DFT results

- S-doped Cu(111)/bcc Ta(110) coincidence interface, preferred site, one solute per 0.78 nm², interface cell of 14:10 surface cells, relative rotation 10.2°, strain applied to Ta 3.1% and -2.7%: DFT (r2SCAN) (remark: an idealized interface, with no sites tried inside the Ta) shortest S-Ta distance from the solute 2.28 Å, shortest S-Cu distance from the solute 2.40 Å, Bader charge of the S solute -1.48 e, Voronoi polyhedral volume of the S solute atom 12.9 Å³
- S substituting for Al at the metastable form of the coincidence interface of Al-terminated θ-CuAl2(001) with Ta-terminated WC-type TaN(0001), most stable site, solute coverage 1 atom per 1.08 nm², 3:15 coincidence cell, 15° rotation, TaN strained 0.1% and -3.7%: DFT (r2SCAN) (remark: an idealized interface, with no sites tried inside the TaN; the clean interface may be only metastable) shortest S-Ta distance from the solute 2.43 Å, shortest S-Al distance from the solute 2.85 Å, shortest S-N distance from the solute 3.24 Å, Bader charge of the S solute -1.25 e, Voronoi polyhedral volume of the S solute atom 18.3 Å³